[GGA-PBEsol] LaAsIn2O6 (space group P-3m1): volume = 14 Å³ per atom
[PBE+D3(BJ)] Ga2B4N5As (space group P3m1), under 1 GPa: volume = 11 Å³ per atom
[GFN1-xTB (tight binding)] TaSi5Ge6 (space group P-4m2), under 2 GPa: volume = 22 Å³ per atom
[GGA-PBE] ZnSiN2 (zinc silicon nitride) (space group R3m), +1.6% equibiaxial strain in (0001): volume = 11 Å³ per atom